Task: estimate the DFT-r2SCAN result for a Ga atom (bonded to 4 O; 3.38 Å from the defect) at interstitial H (charge -1; as H on metal; nearest metals Ga at 1.6 Å, Zn at 2.1 Å, Ga at 2.9 Å, Zn at 3.0 Å and Zn at 3.3 Å) in amorphous Ga-Zn oxide (Ga:Zn = 1:1) (remark: not checked against measurements; a learned potential made the glass; usually not the lowest form at this charge; without the cell's charged background, about 0.2 eV higher per unit of positive charge; with the core hole its sign may differ).
Answer: initial-state Ga 1s binding-energy shift (relative to its element's mean in the defect-free film) 0.03 eV and initial-state Ga 1s binding-energy shift (relative to the same atom without the defect) -0.01 eV